First-principles data

aqueous [Ce(C7H5O2)(H2O)7]²⁺ (capped square antiprismatic, doublet, ligand bound by 2 carboxyl O; ligand, in any protonation state: benzoate) was studied in B3LYP-D4/C-PCM with no outer waters, where its shortest bond length from Ce to the ligand's carboxyl O equals 2.534 Å, its longest bond length from Ce to the ligand's carboxyl O equals 2.564 Å, its shortest bond length from Ce to water equals 2.592 Å and its longest bond length from Ce to water equals 2.626 Å.